DFT results

Q: What does DD-PBE0 on HSE06 geometries give for hydrogen in an interstitial position in theta-alumina (charge 0, spin 1/2, about Cs symmetry, nucleus: Al with 6 O at 1.83 to 2.01 Å, 4.29 Å from the atom with the most spin) (remark: this charge is never the stable one)?
A: The ²⁷Al CQ is 4.28 MHz and the N↑ − N↓ in the atom's Voronoi cell is 0.005 electrons.

Q: What does hybrid DFT (HSE06) give for a chlorine-for-nitrogen substitution in w-aluminum nitride (charge -1, spin 1/2, about Cs symmetry, nucleus: Al with 4 N at 1.92 to 2.03 Å, 2.69 Å from the atom with the most spin) (remark: the sign means little, as η is near 1)?
A: The ²⁷Al CQ is -2.07 MHz and the asymmetry of the EFG tensor is 0.97.